r²SCAN on HSE06 geometries predicts that Vac$_{O}$ in monoclinic zirconia (charge -1, spin 1/2, on the O site with 4 Zr at a mean 2.21 Å, about C1 symmetry, nucleus: Zr with 6 O at 2.07 to 2.26 Å, 3.43 Å from the atom with the most spin) (remark: hardly checked against measurements for such a metal; the orbital term is left out, and may be large; the isotropic part lacks core polarization; in a test radical the isotropic part was over 25% off the all-electron value) has an axial ⁹¹Zr hyperfine coupling b (A∥ = a + 2b) of -4.36 MHz.
r²SCAN on HSE06 geometries predicts that F$_{O}$ in monoclinic HZO (space group Pc, No. 7) (polar orthorhombic phase, Hf and Zr in alternate (001) planes, charge 0, spin 1/2, on the O site with 1 Hf and 2 Zr at a mean 2.11 Å, about C1 symmetry, nucleus: Zr with 7 O at 2.07 to 2.22 Å, 3.33 Å from the atom with the most spin) (remark: hardly checked against measurements for such a metal; the orbital term is left out, and may be large; the isotropic part lacks core polarization; in a test radical the isotropic part was over 25% off the all-electron value) has an axial ⁹¹Zr hyperfine coupling b (A∥ = a + 2b) of -3.46 MHz.